1. CaYSc2Si2S2 (Pmmn): DFT (r2SCAN) magnetic moment 0.00 μB per atom
2. W2AlGeB2 (Amm2): DFT-PBEsol magnetic moment 0.00 μB per atom
3. Ce4Ni3N7 (Immm): r²SCAN+rVV10 magnetic moment 0.00 μB per atom
4. CsNaMnAs2O6 (P21): r²SCAN+U magnetic moment 0.00 μB per atom
5. MgCrN2 (C2/c): DFT (r2SCAN) magnetic moment 0.50 μB per atom
6. Ag12PbMg5Ge6Se24 (C2): HSEsol magnetic moment 0.00 μB per atom
7. HfNiPd (P4/nmm): DFT (r2SCAN) magnetic moment 0.00 μB per atom
8. Y2Hf2CuTe2 (I4/mmm): DFT (r2SCAN) magnetic moment 0.00 μB per atom
9. Li2Hf2Ti2O9 (P-3c1): DFT (r2SCAN) magnetic moment 0.00 μB per atom
10. InAlCl4 (Pnma): HSEsol magnetic moment 0.00 μB per atom
11. BaCaHf2O6 (R3): hybrid DFT (HSE06) magnetic moment 0.00 μB per atom
12. La5ThNbO12 (P1): DFT (r2SCAN) magnetic moment 0.00 μB per atom
13. Sr3Mn2O8 (R-3m): r²SCAN+rVV10 magnetic moment 0.00 μB per atom
14. KZn7Pd7AuF48 (R3): r²SCAN0 magnetic moment 0.00 μB per atom
15. Mg5FeO6 (C2/m): r²SCAN+U magnetic moment 0.00 μB per atom
16. CsLu2CuTeSe3 (Cmc21): r²SCAN+rVV10 magnetic moment 0.00 μB per atom
17. Pd3AgAu5 (P31m): DFT (r2SCAN) magnetic moment 0.00 μB per atom
18. Sr4RuO6 (R-3c): DFT (r2SCAN) magnetic moment 0.00 μB per atom
19. K4Li2CaSiAs4 (I-42m): r²SCAN+rVV10 magnetic moment 0.00 μB per atom
20. CuMgGaSe3 (Cc): rev-vdW-DF2 magnetic moment 0.00 μB per atom
21. PbCu7W8O32 (C2): r²SCAN+U (remark: the magnetic order is undecided) magnetic moment 0.02 μB per atom
22. Hf5Ge2N4 (P-6m2): DFT (r2SCAN) magnetic moment 0.00 μB per atom
23. HfSi2P4 (R3m): DFT (r2SCAN) magnetic moment 0.00 μB per atom
24. Ba6Mn5Cr2O3(PO4)(P2O7)5 (P1): r²SCAN+U (remark: the magnetic order is undecided) magnetic moment 0.00 μB per atom